hybrid DFT (HSE06) run on GaAlIn3PAs4 in C2, monoclinic finished: theoretical bandgap energy = 1.12 eV
MS2 run on HfSi in Fm-3m, cubic finished: theoretical bandgap energy = 0.00 eV
HSEsol run on Sc8P4Se3S in Fmm2 finished: theoretical bandgap energy = 0.00 eV
hybrid DFT (HSE06) run on Ag2Pt3, (0001)-oriented film, ca. 12 Å thick, outermost platinum exchanged for copper finished: theoretical bandgap energy = 0.00 eV